the cobalt hafnium chloride CoHfCl6 in C2/c was studied in r²SCAN+U+rVV10, where its hole density-of-states effective mass equals 15 m0, its N_V (300 K) equals 1.4e+21 per cm³ and its separation of the two highest valence bands in the VBM spin channel equals 0.00 eV. Within r²SCAN+rVV10, Al(SH)Se in Cm is found to have a hole density-of-states effective mass of 2.5 m0, a N_V (300 K) of 9.9e+19 per cm³ and an energy separation ΔE to the next valence band of 1.08 eV.